r2SCAN meta-GGA gives a sheet of NiSe [R-3m] (1 layer) a density of states within about 0.2 eV of the Fermi level of 0.765 states/eV per atom.
r2SCAN+rVV10+SOC gives PtAu4Cu5(110) [P4/mmm] (7.9 Å film) (remark: doubtful) a density of states within about 0.2 eV of the Fermi level of 0.353 states/eV per atom.
DFT (PBEsol) predicts that SrPtAgGa2(100) [P4/nmm] (4.4 Å film) has a density of states within about 0.2 eV of the Fermi level of 0.461 states/eV per atom.
r2SCAN meta-GGA predicts that WNi3Zn2(110) [P4/mmm] (3.8 Å film) has a density of states within about 0.2 eV of the Fermi level of 0.790 states/eV per atom.
optB88-vdW predicts that Ca3Sn [P63/mmc] has a density of states within about 0.2 eV of the Fermi level of 0.319 states/eV per atom.
r2SCAN+SOC gives CaLa2Zn [Immm] a density of states within about 0.2 eV of the Fermi level of 0.901 states/eV per atom and a mean Fermi velocity of 3.321 10⁵ m/s.
DFT (PBEsol) predicts that the (10-10) surface of ZrNbMn4 [P-3m1] (4.2 Å film) has a density of states within about 0.2 eV of the Fermi level of 1.452 states/eV per atom, a spin polarisation near the Fermi level of 7.82 % and a largest spin moment on one atom of 3.003 μB.
DFT (PBEsol) predicts that the (100) surface of WPtAu [P4/nmm] (5.5 Å film) has a density of states within about 0.2 eV of the Fermi level of 0.693 states/eV per atom.